DFT-r2SCAN run on cadmium tin fluoride (CdSnF₆) (space group R-3), substitutional In impurity at the Cd site (InCd), 1-in-4 replacement (remark: doubtful) finished: unit cell dimension a = 5.248 angstrom, change in average atomic volume = 0.656 %
DFT-PBE run on Sn₅S₂Se₃ (space group C2/m), substitutional Sb impurity at the S site (SbS), 1-in-6 replacement finished: unit cell dimension a = 7.409 angstrom, b lattice parameter = 4.233 angstrom, c-axis lattice parameter = 17.64 angstrom, average distance from the impurity site to the 6 nearest atoms = 3.055 angstrom, change in average atomic volume = 2.538 %
DFT-PBE run on MoGeSi (space group I4mm) finished: unit cell dimension a = 3.277 angstrom, c-axis lattice parameter = 8.086 angstrom
DFT-PBEsol run on Ge7C (space group P-43m) finished: unit cell dimension a = 5.413 angstrom